crystal & case & method & remark & result \\
\hline
tetragonal (P42/nmc) HfO2 with Al on 6.25% of the cation sites and H on 3.12% of the anion sites & stress-free, one quasi-random Hf30Al2O62H2 cell & r2SCAN & the same calculation in r2SCAN+rVV10 missed its lab check; the tetragonal cell is distorted, and is tetragonal only on average; the cell is held, and may deform if free; functionals disagree widely & tr(ε^S)/3 (static, relative) 36.7; lowest principal low-frequency permittivity at constant strain, electronic plus ionic 17.6; intermediate principal low-frequency dielectric constant at constant strain, ionic plus electronic 33.1; largest principal static relative permittivity ε^S 59.4 \\
polar Pca2₁ phase of HfO2 with 6.25 cat.% Tm and compensating vacancies on 1.56% of O sites & fully relaxed, single Hf30Tm2O63 SQS & HSE06 & - & tr(ε^S)/3 (static, relative) 20.8; κ along the long axis a (static, fixed strain) 18.3; b-axis static k value at fixed strain 22.0; static dielectric constant parallel to the polarization axis c at constant strain 22.0 \\